First-principles data

[r2SCANh] Zn4ZrTi3N8 [Cm]: calculated band gap = 2.15 eV
[DFT-r2SCAN] La2SiO [P4/nmm]: calculated band gap = 0.00 eV
[DFT-HSE06] zinc orthotellurate [R-3]: calculated band gap = 3.33 eV
[DFT-HSE06] Al2CaNb2O10Sr [Pc]: calculated band gap = 4.89 eV
[DFT-PBEsol] ordered Zr0.75Ti0.25Pt [P1]: calculated band gap = 0.00 eV
[DFT-HSE06] Ca2HfN4Zr [I-4m2]: calculated band gap = 1.00 eV
[DFT-HSE06] Li2CuBi [F-43m] (remark: without spin-orbit coupling): calculated band gap = 0.17 eV
[DFT-HSE06] Ag2AuTe6Y3 [P31m]: calculated band gap = 1.66 eV
[DD-r2SCANH with spin-orbit coupling] orthorhombic ZnGeN2 [Pna21]: calculated band gap = 3.68 eV [experiment: band gap 3.3 eV (approximate value)]
[DFT-HSE06] Cu2Pb5Se6 [C2/m]: calculated band gap = 0.59 eV
[r2SCAN+rVV10] In4PbTe3 [I4/mcm]: calculated band gap = 0.00 eV
[r2SCAN+U] Pb5Ti5O14 [P1]: calculated band gap = 0.91 eV
[GW (G0W0@r2SCAN)] thallium(I) oxide [R-3m], start: r²SCAN: calculated band gap = 1.19 eV
[vdW-DF3-opt2] ClCs2 [I4/mmm]: calculated band gap = 0.00 eV
[G0W0 with spin-orbit coupling] LaNO5Ta2 [P21]: calculated band gap = 3.97 eV
[DFT-r2SCAN] Bi8F6Ti [P21/m]: calculated band gap = 1.04 eV
[DFT-r2SCAN] O2PbPt [Cmcm]: calculated band gap = 1.01 eV
[DFT-HSE06] ordered Ga0.5Al0.5I2 [Pnna]: calculated band gap = 3.88 eV
[rev-vdW-DF2] Cd2I2Mg2Te3 [I-4m2]: calculated band gap = 1.53 eV
[DFT-HSE06] BeI12Tb6 [R-3] (remark: 4f levels left out): calculated band gap = 0.89 eV
[DFT-HSE06] Br6OSi2 [Pa-3]: calculated band gap = 5.78 eV
[DFT-HSE06] ordered BeTe0.8Se0.2 [R3m]: calculated band gap = 2.55 eV
[DFT-HSE06] MoNO4P [P4/n]: calculated band gap = 3.53 eV
[DFT-PBEsol] As2C2LaTh3 [R-3m]: calculated band gap = 0.00 eV
[r2SCAN+rVV10] HfGe4S6 [R3c]: calculated band gap = 1.28 eV
[DFT-HSE06] InSbTeSe2 [R3m]: calculated band gap = 0.81 eV
[DFT-r2SCAN] CrLiTe2 [I41/amd]: calculated band gap = 0.00 eV
[DFT-HSE06] monoclinic barium carbonate [P21/m]: calculated band gap = 6.26 eV
[DFT-HSE06] beryllium tungstate [I41/amd]: calculated band gap = 3.66 eV
[DFT-r2SCAN] Ca3Gd4NaNbO28Ta4Ti3 [P2/m]: calculated band gap = 2.96 eV
[HSE06+D3] phosphorus trifluoride [R3m]: calculated band gap = 7.22 eV
[DFT-r2SCAN] TiNb2O3 [P4/mmm]: calculated band gap = 0.00 eV